At the r²SCAN level, Mg at the fcc Rh Σ9 (221)[11̄0] symmetric tilt GB (replacing Rh at the most open boundary site, coverage of one solute atom per 0.87 nm²) (remark: this method missed its lab check) shows a segregation energy from a substitutional site in bulk Rh (negative if bound) of -0.11 eV.